DFT results

The coherent twin boundary with (111) as the twin plane in AlAs in F4̄3m, No. 216 (rotational twin, n-type, carrier concentration 2×10^20 cm^-3) was studied in PBEsol on r2SCAN geometries (remark: not checked against measurements), where its fault energy equals 11.5 mJ/m². Within r2SCAN ΔSCF on r2SCAN+rVV10 geometries, a C atom (bonded to 3 H and Zn; one of 2 alike) of gaseous dimethylzinc (ZnMe2) (isolated gas-phase molecule) (remark: its lab check passed, but lacked some of these elements) is found to have a core-level C 1s binding energy (from the vacuum level, calibrated to one measured line) of 289.56 eV, a core-level C 1s binding-energy shift (relative to C bonded to 4 H in gaseous CH4) of -1.28 eV, an initial-state part of the C 1s shift (relative to C bonded to 4 H in gaseous CH4) of -0.27 eV and a final-state (screening) part of the C 1s shift (relative to C bonded to 4 H in gaseous CH4) of -1.01 eV. rutile TiO2 with 1 Si for Ti in 8 formula units ((110) film clamped to the lattice of SnO2, space group P1, the ideal rutile cell's axes a ≤ b, single domain at 0 K and fixed strain) was studied in r2SCAN+rVV10 with PBEsol's Born charges and ε∞ (remark: this method missed its lab check; for one orientation of the dopants; the cell is polar, so this may be a frozen ferroelectric's response; r2SCAN+rVV10 missed a lab check of how strain shifts anatase's soft mode; undoped rutile TiO2 comes out much too soft), where its polarization induced by 1 MV/cm (normal to the film, in the softer sense) equals 3.26 μC/cm² and its energy density stored at 1 MV/cm (normal to the film, in the softer sense) equals 1.64 J/cm³. oxygen vacancy near the a-HfO₂/a-In₃GaZn₂O₈ interface (z = 2.9 Å into a-In₃GaZn₂O₈ (z = 0 at interface 1), bonding neighbors: 2 Ga, 2 In) was studied in HSE06 (remark: one site in one model; one charge is only metastable; the glass itself may hold the carrier; a charge may be bound only by the small cell; this method missed its lab check; includes rebonding), where its vertical level above valence band of amorphous In3GaZn2O8 (charge 0 to +1) equals 1.22 eV, its relaxation energy after the vertical transition (charge 0 to +1) equals 1.11 eV and its mass-weighted displacement ΔQ between the charge states (+1/0) equals 5.7 amu^½ Å.